Computed values

Formula	Space group	Functional	Remark	Result
YCo2B6	Immm, #71	r2SCAN	metallic, and in good metals electrons carry most of the heat	Pugh's ratio B/G 1.60; compressional wave velocity 8.78 km/s; vt 5.13 km/s; mean sound speed 5.69 km/s; T_Debye 821 K; glass limit of κ_lat 2.5 W/m·K
Ba4AuBi2	R-3m, #166	r²SCAN+rVV10	-	abs. cross section per particle volume (small sphere in water, 400–700 nm) 12 μm²/μm³; abs. cross section per particle volume (small sphere in water, 700–1350 nm) 4.7 μm²/μm³
Sr2Pt6SiB	R-3m, #166	r2SCAN	-	enthalpy of formation -0.84 eV atom⁻¹
AgGe2TeSe2	Cmc21, #36	r²SCAN+rVV10	-	Bader partial charge averaged over Ag sites 0.24 e; Bader partial charge averaged over Ge sites 0.62 e; Bader partial charge averaged over Te sites -0.30 e; Bader partial charge averaged over Se sites -0.59 e
Cs2N2F	C2/m, #12	r²SCAN+rVV10	-	bulk elastic modulus 22 GPa
YMn2Pd9	P4/mmm, #123	r2SCAN	-	average QTAIM atomic volume of Y 12.9 Å³; average QTAIM atomic volume of Mn 11.0 Å³; average QTAIM atomic volume of Pd 17.0 Å³
CsNaP3	Fmmm, #69	r²SCAN+rVV10	-	energy above hull (E_hull) 61 meV per atom; energy of cohesion 3.00 eV atom⁻¹; calculated density 2.92 g/cc
Tb4FeGa12	Im-3m	r2SCAN	-	stiffness coefficient c11 159 GPa; stiffness coefficient c12 45.7 GPa; stiffness coefficient c44 54.9 GPa
Bi2TeSeCl2	P3m1, #156	r²SCAN+rVV10	-	average electron effective mass 0.40 mₑ
BaMg2Au3	Cmcm, #63	r2SCAN	-	enthalpy of formation -0.67 eV atom⁻¹
Ca3Pd3Pt	Cmcm, #63	r2SCAN	-	hyperbolic bandwidth 0.00 eV; average interband contribution to Im(ε) in the 800–2500 nm range 25
MnAlO(PO4)	P21/c, #14	r²SCAN+U	-	hydrostatic pressure coefficient of the energy gap -23.2 meV/GPa; calculated band gap volume deformation potential 1.78 eV; calculated direct band gap deformation potential ∂Eg,dir/∂ln V 1.78 eV; relative change in magnetic moment per unit volumetric strain, (dM/M)/(dV/V) 0.06; bulk modulus (K) 76.5 GPa